DFT results

When tetragonal WNiRu [#129] is calculated with DFT-r2SCAN, the net spin moment is 0.0 μB per atom. When rhombohedral NiTcO₃ [#148] is calculated with DFT-HSE06, the net spin moment is 0.0 μB per atom. We ran DFT-r2SCAN on Cr4Si3 [C2/m] and found that its net spin moment is 0.4 μB per atom. When cubic Ti₂RuAl [#225] is calculated with DFT-PBEsol, the net spin moment is 0.0 μB per atom. We ran r2SCAN+rVV10 on ZnPdGa2Te5 [P63/mmc] and found that its net spin moment is 0.0 μB per atom. When cubic YCr [#221] is calculated with DFT-r2SCAN, the net spin moment is 0.0 μB per atom. When tetragonal Nb₁₂Sb₄H [#115] is calculated with DFT-r2SCAN, the net spin moment is 0.0 μB per atom. When Pt3Se2 [P-1] is calculated with r2SCAN+rVV10, the net spin moment is 0.0 μB per atom. When Co2In2ZrTeO10 [P21] is calculated with r2SCAN+U+rVV10, the net spin moment is 0.0 μB per atom. When monoclinic CuMgOF₂ [#9] is calculated with DFT-r2SCAN, the net spin moment is 0.0 μB per atom. We ran DFT-r2SCAN on hexagonal CoPd₃Ge₂ [#189] and found that its net spin moment is 0.0 μB per atom. We ran r2SCAN+rVV10 on Ag2ZnSnS3 [P4/nmm] and found that its net spin moment is 0.0 μB per atom. We ran DFT-r2SCAN on orthorhombic Cs₂GeSi [#73] and found that its net spin moment is 0.0 μB per atom. When rhombohedral Y₃N [#148] is calculated with DFT-r2SCAN, the net spin moment is 0.0 μB per atom. We ran DFT-HSE06 on monoclinic Ra₂PbMoO₆ [#12] and found that its net spin moment is 0.0 μB per atom. We ran DFT-r2SCAN on Ti2TcAl [Fm-3m] and found that its net spin moment is 0.0 μB per atom.